Calculated properties

SiBr2(CH3)2* → SiBr(CH3)2* + Br* on Mo(110) / r2SCAN+rVV10//rev-vdW-DF2 (remark: the same calculation in rev-vdW-DF2 missed its lab check; the barrier may be too low, as DFT didn't follow the whole path) / activation energy from the adsorbed reactant: 0.20 eV / transition-state energy referenced to the vapor-phase reactant: -0.87 eV
the reaction cyclo[C(CH2CH3)(O)CHCHCHCH]* → cyclo[C(CH2CH3)(O)CCHCHCH]* + H* on Ru(10-15) / rev-vdW-DF2 (remark: this method missed its lab check) / activation energy from the adsorbed reactant: 0.51 eV
CH3C(O)O* → CH3CO* + O* on Rh(111) / r2SCAN+rVV10//rev-vdW-DF2 (remark: the same calculation in rev-vdW-DF2 missed its lab check; the slab's lower magnetic state isn't used) / activation energy from the adsorbed reactant: 1.10 eV
the reaction CH2OH* → CHOH* + H* on Ir(111) / optB88-vdW//rev-vdW-DF2 (remark: the same calculation in rev-vdW-DF2 missed its lab check) / activation energy from the adsorbed reactant: 0.54 eV
dissociation of CH3CHCH2* into CH3CHCH* and H* on Si-terminated hexagonal MoSi2(10-11) / RPBE//rev-vdW-DF2 / activation energy from the adsorbed reactant: 1.00 eV / transition-state energy referenced to the vapor-phase reactant: 0.30 eV
AlH2F(ads) → AlHF(ads) + H(ads) on CoAl(110) with mixed Al/Co termination / r2SCAN+rVV10//rev-vdW-DF2 (remark: the same calculation in rev-vdW-DF2 missed its lab check; the slab's lower magnetic state isn't used) / activation energy from the adsorbed reactant: 0.02 eV / transition-state energy referenced to the vapor-phase reactant: -3.99 eV
the reaction cyclo[CH(SiH)CHCHCHCH]* → cyclo[CH(Si)CHCHCHCH]* + H* on Co/Si-terminated CoSi(100) / r2SCAN+rVV10//rev-vdW-DF2 (remark: the same calculation in rev-vdW-DF2 missed its lab check; the slab's lower magnetic state isn't used) / activation energy from the adsorbed reactant: 0.42 eV
(CH3)2NNH2* → CH3N(CH3)NH* + H* on the N-terminated ε-TaN(10-11) surface / optB88-vdW//rev-vdW-DF2 (remark: the same calculation in rev-vdW-DF2 missed its lab check) / activation energy from the adsorbed reactant: 0.44 eV / transition-state energy referenced to the vapor-phase reactant: -1.70 eV
the reaction SiBrI* → SiBr* + I* on Si-terminated C49-TiSi2(021) (axes a < c < b) / r2SCAN+rVV10//rev-vdW-DF2 (remark: the same calculation in rev-vdW-DF2 missed its lab check; the saddle has no imaginary mode on a rigid slab) / activation energy from the adsorbed reactant: 0.01 eV